h-BN, point defect Si<sub>B</sub>, M<sub>tot</sub> = 0 μ_B at q = +1, M<sub>tot</sub> = 1 μ_B at q = 0 / HISS (remark: one vibration describes it poorly; from an extrapolated curve; such values missed their lab check) / S (q = 0, from the q = +1 geometry): 99
InP, point defect P<sub>i</sub>, M<sub>tot</sub> = 0 μ_B at q = +1, M<sub>tot</sub> = 1 μ_B at q = 0 / DD-r²SCAN (remark: a lower electronic state was found; one vibration describes it poorly; from an extrapolated curve; such values missed their lab check) / S (q = 0, from the q = +1 geometry): 78
Si, As<sub>Si</sub>–As<sub>Si</sub> complex, M<sub>tot</sub> = 1 μ_B at q = +1, M<sub>tot</sub> = 0 μ_B at q = 0 / r2SCAN meta-GGA (remark: it has rearranged away from the named sites; the pair isn't bound at some charges; one vibration describes it poorly; such values missed their lab check) / S (q = +1, from the q = 0 geometry): 48 / ħω_eff, charge state q = +1, along the +1/0 configuration coordinate: 14 meV / S (q = 0, from the q = +1 geometry): 1.6 / ħω_eff, charge state q = 0, along the +1/0 configuration coordinate: 9 meV
cubic Y<sub>2</sub>O<sub>3</sub> (space group Ia-3, no. 206), point defect Sb<sub>Y</sub>, 6-coordinate Y site, mean Y–O bond length 2.28 Å, spin-only moments 0 μB (charge -2) and 1 μB (charge -3) / DD-r²SCAN (remark: a lower electronic state was found; it has rearranged away from the named sites; one charge is never the lowest (negative U); one vibration describes it poorly; from an extrapolated curve; such values missed their lab check) / S (q = -3, from the q = -2 geometry): 98